DFT results

Compound  Symmetry  System  Theory  Remark  Result
triclinic AlAuF8  P-1  (001) surface, against: GaN  band alignment (HSE06, as a correction to r2SCAN+rVV10)  -  HSE06 conduction band offset relative to GaN -4.58 eV; hole barrier height Φh from GaN (HSE06) 4.92 eV; HSE06 limiting barrier height for carriers from GaN -4.58 eV
triclinic AlGaTbNdO6  P-1  (-112) surface, against: GaN  band alignment (HSE06, as a correction to r2SCAN)  4f levels left out  HSE06 conduction band offset relative to GaN 2.09 eV; hole barrier height Φh from GaN (HSE06) 1.53 eV; HSE06 limiting barrier height from GaN at the most stable surface 1.53 eV
monoclinic TaAlSrO5  C2/c  (100) surface, against: GaN  band alignment (HSE06, as a correction to r2SCAN)  about 0.5 eV more on a face of like energy  HSE06 conduction band offset relative to GaN 1.08 eV